DFT results

TmAgTe2 (P-421m)
functional: r²SCAN+rVV10
square root of the per-axis mean-square displacement (MSD) of Ag at 298 K: 0.156 Å
square root of the per-axis mean-square displacement (MSD) of Tm at 298 K: 0.105 Å
square root of the per-axis mean-square displacement (MSD) of Te at 298 K: 0.107 Å

AsF$_6$In (R-3)
functional: DFT-r2SCAN
square root of the per-axis mean-square displacement (MSD) of In at 298 K: 0.244 Å
square root of the per-axis mean-square displacement (MSD) of As at 298 K: 0.162 Å
square root of the per-axis mean-square displacement (MSD) of F at 298 K: 0.220 Å

Fe$_3$O$_{12}$P$_3$Sr (Imma)
functional: r²SCAN+U
square root of the per-axis mean-square displacement (MSD) of Sr at 298 K: 0.093 Å
square root of the per-axis mean-square displacement (MSD) of Fe at 298 K: 0.074 Å
square root of the per-axis mean-square displacement (MSD) of P at 298 K: 0.065 Å
square root of the per-axis mean-square displacement (MSD) of O at 298 K: 0.084 Å

skutterudite CeOs$_4$P$_{12}$
functional: DFT-r2SCAN
square root of the per-axis mean-square displacement (MSD) of Ce at 298 K: 0.089 Å
square root of the per-axis mean-square displacement (MSD) of Os at 298 K: 0.045 Å
square root of the per-axis mean-square displacement (MSD) of P at 298 K: 0.057 Å

CaMgGe2O6 (C2/c)
functional: DFT-r2SCAN
square root of the per-axis mean-square displacement (MSD) of Ca at 298 K: 0.082 Å
square root of the per-axis mean-square displacement (MSD) of Mg at 298 K: 0.074 Å
square root of the per-axis mean-square displacement (MSD) of Ge at 298 K: 0.065 Å
square root of the per-axis mean-square displacement (MSD) of O at 298 K: 0.083 Å

F$_6$MgRu (R-3)
functional: DFT-r2SCAN
square root of the per-axis mean-square displacement (MSD) of Mg at 298 K: 0.094 Å
square root of the per-axis mean-square displacement (MSD) of Ru at 298 K: 0.081 Å
square root of the per-axis mean-square displacement (MSD) of F at 298 K: 0.116 Å

Cu$_4$NaO$_{12}$Te$_2$Tl$_3$ (C2/m)
functional: DFT-r2SCAN
square root of the per-axis mean-square displacement (MSD) of Na at 298 K: 0.125 Å
square root of the per-axis mean-square displacement (MSD) of Tl at 298 K: 0.190 Å
square root of the per-axis mean-square displacement (MSD) of Cu at 298 K: 0.097 Å
square root of the per-axis mean-square displacement (MSD) of Te at 298 K: 0.080 Å
square root of the per-axis mean-square displacement (MSD) of O at 298 K: 0.102 Å

TbCrTeO6 (P-31c)
functional: r²SCAN+U
square root of the per-axis mean-square displacement (MSD) of Tb at 298 K: 0.067 Å
square root of the per-axis mean-square displacement (MSD) of Cr at 298 K: 0.059 Å
square root of the per-axis mean-square displacement (MSD) of Te at 298 K: 0.054 Å
square root of the per-axis mean-square displacement (MSD) of O at 298 K: 0.076 Å